Computed values

Formula & Space group & Case & Method & Result \\
\hline
indium gallium telluride (InGaTe3) & #36 & +4.5% uniaxial strain along [100], other dimensions held & SCAN+rVV10 & calculated smallest direct gap 0.644 eV \\
Ga3Al2P3Sb2 & Imm2 & -2% biaxial strain in the (001) plane & r2SCAN & calculated smallest direct gap 0.619 eV \\
cesium silver aluminum chloride (Cs2AgAlCl6) & #225 & - & r2SCAN & calculated smallest direct gap 2.886 eV \\
rubidium gold iodide (Rb3AuI2) & #71 & - & HSE03 & calculated smallest direct gap 3.737 eV; hole mass (harmonic mean over directions) 2.914 m_e; shear modulus (Hill average) 4.95 GPa; Young's modulus (Hill average) 12.66 GPa; Poisson's ratio (Hill average) 0.278; longitudinal speed of sound in a polycrystal 2.026 km/s \\
cesium actinium selenide (CsAcSe2) & #194 & +1.6% biaxial strain in the (11-20) plane & HSE06 & calculated smallest direct gap 3.462 eV \\
RbAgC2 & P4/mmm & - & LDA & calculated smallest direct gap 2.324 eV \\
Al3PSb2 & #119 & -0.5% biaxial strain in the (110) plane & PBEsol & calculated smallest direct gap 0.753 eV \\
Ra2AsI & #166 & -2% uniaxial strain along [11-20] & DD-r2SCANH & calculated smallest direct gap 2.376 eV \\